Simulation summary

H3PO4-facilitated rupture of the Si–N linkage Si(NH2)2-NH by H2O in a cyclic Si(NH2)2NH(SiH2NH) cluster model of silicon nitride under aqueous conditions, 3 further explicit waters, etchant at 1 mol/L, an alternative to the lowest path found, associative path by ωB97M-V/SMD//B3LYP-D4 (remark: this method missed its lab check; ωB97M-V's Si-N barriers are far below those from measured etch rates) → ΔG‡ at 25 °C (maximum rise in G from the reactants or any prior minimum) 13.5 kJ mol⁻¹
reaction of HF with Zr(OH)2F–OZr(OH)3 (model compound for ZrO2) that cleaves the Zr–O linkage in aqueous solution, 3 further explicit waters, etchant at 1 mol/L, an alternative to the lowest path found, a path on which the metal first binds the new group by ωB97M-V/SMD//B3LYP-D4 (remark: this method missed its lab check; the metal has fewer neighbors than in many solids, so may react far more easily than its film; the metal may hold too few waters; ωB97M-V's barriers on metals are below measured ones; forms with a further bridge, which can be much lower, were left out) → ΔG‡ at 25 °C (maximum rise in G from the reactants or any prior minimum) 50.5 kJ mol⁻¹
aqueous Si(NH2)3-N(CH3)2 + HF2⁻ reaction (Si–N cleavage, SiCN cluster model), 3 further explicit waters, etchant at 1 mol/L, associative path by PBE0-D3(BJ)/SMD//B3LYP-D4 (remark: this method missed its lab check; ωB97M-V's Si-N barriers are far below those from measured etch rates) → ΔG‡ at 25 °C (maximum rise in G from the reactants or any prior minimum) 31.0 kJ mol⁻¹, log10 of the pseudo-first-order Eyring rate constant per bond in s⁻¹ at 25 °C and 1 mol/L etchant 7.4
F⁻-induced Si–Si bond scission in the silicon model cluster SiH2(SiH3)–SiH3 in water, 3 further explicit waters, etchant at 1 mol/L, associative path by r2SCAN-D4/SMD//B3LYP-D4 (remark: this method missed its lab check; rough, as its top isn't a saddle) → ΔG‡ at 25 °C (maximum rise in G from the reactants or any prior minimum) 103.8 kJ mol⁻¹, log10 of the pseudo-first-order Eyring rate constant per bond in s⁻¹ at 25 °C and 1 mol/L etchant -5.4
aqueous cleavage of the Si-N bond of Si(NHSiH3)2F-NHSiH3 (a cluster model of silicon nitride) by H2O2 (keeping its O-O bond), 3 further explicit waters, etchant at 1 mol/L, associative path by ωB97M-V/SMD//B3LYP-D4 (remark: this method missed its lab check; ωB97M-V's Si-N barriers are far below those from measured etch rates) → ΔG‡ at 25 °C (maximum rise in G from the reactants or any prior minimum) 70.9 kJ mol⁻¹, log10 of the pseudo-first-order Eyring rate constant per bond in s⁻¹ at 25 °C and 1 mol/L etchant 0.4, base-10 logarithm of the second-order rate constant per bond in L/(mol·s) from the Eyring equation at 25 °C and infinite dilution 0.4
aqueous oxidation of the Si-H bond of Si(BH3⁻)(SiH3)(OH)-H (a cluster model of silicon with boron) by H2O2, 3 further explicit waters, etchant at 1 mol/L, one-step oxidation by LC-ωPBE-D3(BJ)/SMD//B3LYP-D4 (remark: this method missed its lab check; B3LYP-D4 and ωB97M-V disagree, so the saddle may be misplaced) → ΔG‡ at 25 °C (maximum rise in G from the reactants or any prior minimum) 165.4 kJ mol⁻¹, log10 of the pseudo-first-order Eyring rate constant per bond in s⁻¹ at 25 °C and 1 mol/L etchant -16.2
aqueous SiH(GeH3)(OH)-GeH3 + OH⁻ reaction (Si–Ge cleavage, SiGe cluster model), 3 further explicit waters, etchant at 1 mol/L, associative path by r2SCAN-D4/SMD//B3LYP-D4 (remark: this method missed its lab check; ωB97M-V's barriers for Ge and SiGe are far above those from measured etch rates) → ΔG‡ at 25 °C (maximum rise in G from the reactants or any prior minimum) 53.6 kJ mol⁻¹, log10 of the pseudo-first-order Eyring rate constant per bond in s⁻¹ at 25 °C and 1 mol/L etchant 3.4
aqueous cleavage of the Si-Si bond of SiH3-SiH3 (a cluster model of silicon) by water (helped by F⁻), 3 further explicit waters, etchant at 1 mol/L, an alternative to the lowest path found, associative path by ωB97M-V/SMD//B3LYP-D4 (remark: this method missed its lab check) → ΔG‡ at 25 °C (maximum rise in G from the reactants or any prior minimum) 104.3 kJ mol⁻¹
the aqueous cleavage of the Si-Si bond of SiH(SiH3)2-SiH3 (a cluster model of silicon) by F⁻ with NH4⁺, 3 further explicit waters, etchant at 1 mol/L, its parts already together, associative path by LC-ωPBE-D3(BJ)/SMD//B3LYP-D4 (remark: this method missed its lab check) → ΔG‡ at 25 °C (maximum rise in G from the reactants or any prior minimum) 140.0 kJ mol⁻¹, lg(k/s⁻¹) per bond from Eyring theory at 25 °C and c(preassociated etchant) = 1 mol/L -11.7
oxidation of the Si–Ge bond in the SiGe cluster model SiH(GeH3)(OH)-GeH3 by H2O2 in aqueous solution, 3 further explicit waters, etchant at 1 mol/L, multistep oxidation by ωB97M-V/C-PCM//B3LYP-D4 (remark: this method missed its lab check; ωB97M-V's barriers for Ge and SiGe are far above those from measured etch rates) → ΔG‡ at 25 °C (maximum rise in G from the reactants or any prior minimum) 88.1 kJ mol⁻¹, log10 of the pseudo-first-order Eyring rate constant per bond in s⁻¹ at 25 °C and 1 mol/L etchant -2.6
acid hydrolysis of the Si–C bond in the low-k organosilicate cluster model SiF3-CH3 by aqueous H3O⁺, no further explicit waters, etchant at 1 mol/L, direct path with no adduct by ωB97M-V/C-PCM//B3LYP-D4 (remark: this method missed its lab check; with so few waters the separated reactants lie too high, so the etchant seems too reactive) → ΔG‡ at 25 °C (maximum rise in G from the reactants or any prior minimum) 178.9 kJ mol⁻¹, log10 of the pseudo-first-order Eyring rate constant per bond in s⁻¹ at 25 °C and 1 mol/L etchant -18.5
reaction of HBr with WO2(OH)–OWO2OH (model compound for WO3) that cleaves the W–O linkage in aqueous solution, 3 further explicit waters, etchant at 1 mol/L, its parts already together, a path on which the metal first binds the new group by LC-ωPBE-D3(BJ)/SMD//B3LYP-D4 (remark: this method missed its lab check; the metal has fewer neighbors than in many solids, so may react far more easily than its film; the metal may hold too few waters; ωB97M-V's barriers on metals are below measured ones; forms with a further bridge, which can be much lower, were left out) → ΔG‡ at 25 °C (maximum rise in G from the reactants or any prior minimum) 47.6 kJ mol⁻¹, lg(k/s⁻¹) per bond from Eyring theory at 25 °C and c(preassociated etchant) = 1 mol/L 4.5
reaction of HBr with Ga(OH)2(H2O)–NH2 (model compound for GaN) that cleaves the Ga–N linkage in aqueous solution, 3 further explicit waters, etchant at 1 mol/L, its parts already together, a path on which the metal first binds the new group by ωB97M-V/C-PCM//B3LYP-D4 (remark: this method missed its lab check; the metal has fewer neighbors than in many solids, so may react far more easily than its film; the metal may hold too few waters; ωB97M-V's barriers on metals are below measured ones) → ΔG‡ at 25 °C (maximum rise in G from the reactants or any prior minimum) 34.3 kJ mol⁻¹, lg(k/s⁻¹) per bond from Eyring theory at 25 °C and c(preassociated etchant) = 1 mol/L 6.8
aqueous cleavage of the Ti-N bond of Ti(OOH)(OH)2-NHTi(OH)3 (a cluster model of titanium nitride in peroxide) by HF with H3O⁺, 3 further explicit waters, etchant at 1 mol/L, its parts already together, an alternative to the lowest path found, a path on which the metal first binds the new group by ωB97M-V/SMD//B3LYP-D4 (remark: this method missed its lab check; rough, as a constrained structure stands in for a saddle; the metal has fewer neighbors than in many solids, so may react far more easily than its film; the metal may hold too few waters; ωB97M-V's barriers on metals are below measured ones; forms with a further bridge, which can be much lower, were left out) → ΔG‡ at 25 °C (maximum rise in G from the reactants or any prior minimum) 28.4 kJ mol⁻¹
H3PO4-mediated Si–O bond hydrolysis in Si(OH)3–OSiH3 (SiO2 cluster model) in water, 3 further explicit waters, etchant at 1 mol/L, associative path by PBE0-D3(BJ)/SMD//B3LYP-D4 (remark: this method missed its lab check) → ΔG‡ at 25 °C (maximum rise in G from the reactants or any prior minimum) 79.6 kJ mol⁻¹, log10 of the pseudo-first-order Eyring rate constant per bond in s⁻¹ at 25 °C and 1 mol/L etchant -1.2
the aqueous cleavage of the Si-Ge bond of Si(GeH3)2F-GeH3 (a cluster model of SiGe) by F⁻, 3 further explicit waters, etchant at 1 mol/L, associative path by r2SCAN-D4/SMD//B3LYP-D4 (remark: this method missed its lab check; ωB97M-V's barriers for Ge and SiGe are far above those from measured etch rates) → ΔG‡ at 25 °C (maximum rise in G from the reactants or any prior minimum) 48.9 kJ mol⁻¹, log10 of the pseudo-first-order Eyring rate constant per bond in s⁻¹ at 25 °C and 1 mol/L etchant 4.2